Computed values

At the DFT-r2SCAN level, BaLa2PtO5 (No. 127) (at 600 K) shows a 50% quantile of the κ_L-weighted phonon frequency distribution for a 100 nm grain size of 85 1/cm and a 90% quantile of the κ_L-weighted phonon frequency distribution for a 100 nm grain size of 395 1/cm.
According to DFT-r2SCAN, LaZnPO (P4/nmm) (at 600 K) has a 50% quantile of the κ_L-weighted phonon frequency distribution for a 100 nm grain size of 80 1/cm and a 90% quantile of the κ_L-weighted phonon frequency distribution for a 100 nm grain size of 357 1/cm.
According to DFT-r2SCAN, BaTe3O7 (No. 14) (at 300 K) has a 50% quantile of the κ_L-weighted phonon frequency distribution for a 100 nm grain size of 37 1/cm and a 90% quantile of the κ_L-weighted phonon frequency distribution for a 100 nm grain size of 284 1/cm.
At the r²SCAN+rVV10 level, Ag6TaVS8 (No. 115) (at 300 K) shows a 50% quantile of the κ_L-weighted phonon frequency distribution for a 100 nm grain size of 23 1/cm and a 90% quantile of the κ_L-weighted phonon frequency distribution for a 100 nm grain size of 48 1/cm.
At the DFT-r2SCAN level, SrCaZnAsP (No. 36) (at 300 K) shows a 50% quantile of the κ_L-weighted phonon frequency distribution for a 100 nm grain size of 60 1/cm and a 90% quantile of the κ_L-weighted phonon frequency distribution for a 100 nm grain size of 176 1/cm.
At the DFT-r2SCAN level, berlinite (AlPO4) (No. 152) (at 300 K) shows a 50% quantile of the κ_L-weighted phonon frequency distribution for a 100 nm grain size of 87 1/cm and a 90% quantile of the κ_L-weighted phonon frequency distribution for a 100 nm grain size of 357 1/cm.
According to DFT-r2SCAN, La2SnS5 (No. 55) (at 600 K) has a 50% quantile of the κ_L-weighted phonon frequency distribution for a 100 nm grain size of 68 1/cm and a 90% quantile of the κ_L-weighted phonon frequency distribution for a 100 nm grain size of 168 1/cm.
At the DFT-r2SCAN level, wurtzite AlP (at 600 K) shows a 50% quantile of the κ_L-weighted phonon frequency distribution for a 100 nm grain size of 147 1/cm and a 90% quantile of the κ_L-weighted phonon frequency distribution for a 100 nm grain size of 265 1/cm.
According to r²SCAN+U, NaVF4 (No. 14) (at 300 K) has a 50% quantile of the κ_L-weighted phonon frequency distribution for a 100 nm grain size of 68 1/cm and a 90% quantile of the κ_L-weighted phonon frequency distribution for a 100 nm grain size of 388 1/cm.
At the DFT-r2SCAN level, CaTiO3 (No. 14) (at 300 K) shows a 50% quantile of the κ_L-weighted phonon frequency distribution for a 100 nm grain size of 82 1/cm and a 90% quantile of the κ_L-weighted phonon frequency distribution for a 100 nm grain size of 283 1/cm.
According to DFT-r2SCAN, CuHg2BSe4 (I-4) (at 300 K) has a 50% quantile of the κ_L-weighted phonon frequency distribution for a 100 nm grain size of 33 1/cm and a 90% quantile of the κ_L-weighted phonon frequency distribution for a 100 nm grain size of 102 1/cm.
At the r²SCAN+U level, MnIn2O4 (No. 227) (at 600 K) shows a 50% quantile of the κ_L-weighted phonon frequency distribution for a 100 nm grain size of 72 1/cm and a 90% quantile of the κ_L-weighted phonon frequency distribution for a 100 nm grain size of 181 1/cm.
At the DFT-r2SCAN level, Ce2AuP2O (No. 2) (at 600 K) shows a 50% quantile of the κ_L-weighted phonon frequency distribution for a 100 nm grain size of 43 1/cm and a 90% quantile of the κ_L-weighted phonon frequency distribution for a 100 nm grain size of 122 1/cm.
According to r²SCAN+U, FrNiCoF6 (No. 74) (at 300 K) has a 50% quantile of the κ_L-weighted phonon frequency distribution for a 100 nm grain size of 91 1/cm and a 90% quantile of the κ_L-weighted phonon frequency distribution for a 100 nm grain size of 312 1/cm.
According to DFT-r2SCAN, Sr8RhSi2O14 (No. 5) (at 300 K) has a 50% quantile of the κ_L-weighted phonon frequency distribution for a 100 nm grain size of 59 1/cm and a 90% quantile of the κ_L-weighted phonon frequency distribution for a 100 nm grain size of 492 1/cm.
At the r²SCAN+U level, SrMnSeO6 (No. 149) (at 300 K) shows a 50% quantile of the κ_L-weighted phonon frequency distribution for a 100 nm grain size of 103 1/cm and a 90% quantile of the κ_L-weighted phonon frequency distribution for a 100 nm grain size of 353 1/cm.
According to DFT-r2SCAN, BeP2 (No. 92) (at 300 K) has a 50% quantile of the κ_L-weighted phonon frequency distribution for a 100 nm grain size of 131 1/cm and a 90% quantile of the κ_L-weighted phonon frequency distribution for a 100 nm grain size of 217 1/cm.
According to r²SCAN+U, Mg2TaMoO6 (No. 146) (at 300 K) has a 50% quantile of the κ_L-weighted phonon frequency distribution for a 100 nm grain size of 86 1/cm and a 90% quantile of the κ_L-weighted phonon frequency distribution for a 100 nm grain size of 233 1/cm.
At the DFT-r2SCAN level, GeSi2As4 (No. 121) (at 600 K) shows a 50% quantile of the κ_L-weighted phonon frequency distribution for a 100 nm grain size of 72 1/cm and a 90% quantile of the κ_L-weighted phonon frequency distribution for a 100 nm grain size of 133 1/cm.
According to r²SCAN+U, NiFe2(PO4)3 (No. 167) (at 300 K) has a 50% quantile of the κ_L-weighted phonon frequency distribution for a 100 nm grain size of 72 1/cm and a 90% quantile of the κ_L-weighted phonon frequency distribution for a 100 nm grain size of 190 1/cm.
At the r²SCAN+U level, CeOCl (P4/nmm) (at 300 K) shows a 50% quantile of the κ_L-weighted phonon frequency distribution for a 100 nm grain size of 93 1/cm and a 90% quantile of the κ_L-weighted phonon frequency distribution for a 100 nm grain size of 360 1/cm.
According to r²SCAN+rVV10, InGa2Sb3 (Cc) (at 300 K) has a 50% quantile of the κ_L-weighted phonon frequency distribution for a 100 nm grain size of 53 1/cm and a 90% quantile of the κ_L-weighted phonon frequency distribution for a 100 nm grain size of 111 1/cm.
At the r²SCAN+rVV10 level, RbTmS2 (R-3m) (at 300 K) shows a 50% quantile of the κ_L-weighted phonon frequency distribution for a 100 nm grain size of 66 1/cm and a 90% quantile of the κ_L-weighted phonon frequency distribution for a 100 nm grain size of 120 1/cm.
According to DFT-r2SCAN, MgSc2SnO6 (R3) (at 600 K) has a 50% quantile of the κ_L-weighted phonon frequency distribution for a 100 nm grain size of 92 1/cm and a 90% quantile of the κ_L-weighted phonon frequency distribution for a 100 nm grain size of 260 1/cm.
According to DFT-r2SCAN, Li6Sr3Ta2O11 (No. 51) (at 300 K) has a 50% quantile of the κ_L-weighted phonon frequency distribution for a 100 nm grain size of 61 1/cm and a 90% quantile of the κ_L-weighted phonon frequency distribution for a 100 nm grain size of 201 1/cm.
According to r²SCAN+rVV10, La4N2Te3 (No. 62) (at 300 K) has a 50% quantile of the κ_L-weighted phonon frequency distribution for a 100 nm grain size of 42 1/cm and a 90% quantile of the κ_L-weighted phonon frequency distribution for a 100 nm grain size of 356 1/cm.
At the DFT-r2SCAN level, dolomite-type BaSn(BO3)2 (at 300 K) shows a 50% quantile of the κ_L-weighted phonon frequency distribution for a 100 nm grain size of 66 1/cm and a 90% quantile of the κ_L-weighted phonon frequency distribution for a 100 nm grain size of 195 1/cm.
At the DFT-r2SCAN level, SrAlTaO5 (C2/c) (at 300 K) shows a 50% quantile of the κ_L-weighted phonon frequency distribution for a 100 nm grain size of 90 1/cm and a 90% quantile of the κ_L-weighted phonon frequency distribution for a 100 nm grain size of 375 1/cm.
At the r²SCAN+rVV10 level, SnI2O6F2 (P21) (at 300 K) shows a 50% quantile of the κ_L-weighted phonon frequency distribution for a 100 nm grain size of 50 1/cm and a 90% quantile of the κ_L-weighted phonon frequency distribution for a 100 nm grain size of 211 1/cm.
According to DFT-r2SCAN, Y3GaS6 (Cmc21) (at 600 K) has a 50% quantile of the κ_L-weighted phonon frequency distribution for a 100 nm grain size of 52 1/cm and a 90% quantile of the κ_L-weighted phonon frequency distribution for a 100 nm grain size of 129 1/cm.
At the DFT-r2SCAN level, BiScIrO6 (No. 163) (at 300 K) shows a 50% quantile of the κ_L-weighted phonon frequency distribution for a 100 nm grain size of 62 1/cm and a 90% quantile of the κ_L-weighted phonon frequency distribution for a 100 nm grain size of 328 1/cm.
According to DFT-r2SCAN, Ba2ZnSc(BO3)3 (No. 2) (at 600 K) has a 50% quantile of the κ_L-weighted phonon frequency distribution for a 100 nm grain size of 47 1/cm and a 90% quantile of the κ_L-weighted phonon frequency distribution for a 100 nm grain size of 216 1/cm.